DFT results

Formula  Symmetry  Case  Functional  Remark  Surface energy [J/m2]
VTiMnS4  Cm  (010) surface plane, slab thickness = 4.9 Å  PET-OMat-S (machine-learned potential)  -  0.58
Ni2MoSi2  P4/mbm  (100) surface plane, slab thickness = 10.1 Å  HISS  doubtful: it includes the strain energy of another functional's geometry  2.81
Mn4FePtNi4  P4mm  (110) surface, 6.1 Å film  PET-OMat-S (machine-learned potential)  -  1.88
PdTaTiHf  P4mm  (110) surface plane, slab thickness = 6.8 Å  LDA  doubtful: it includes the strain energy of another functional's geometry  2.51
Sn5Se6  C2/m  (010) surface, 12.3 Å film  GGA-PBEsol  -  0.52
SnNb4C2S  P-6m2  (11-20) surface plane, slab thickness = 4.9 Å  PET-OMat-S (machine-learned potential)  -  1.88
CrIr  P4/mmm  (110) surface, 16.8 Å film  GGA-PBEsol  doubtful: the cells may be in different spin or electronic states, so their differences needn't come from the stated change  3.38
WSTe  F-43m  (110) surface, 9.0 Å film  r2SCAN+D3(BJ)  -  1.13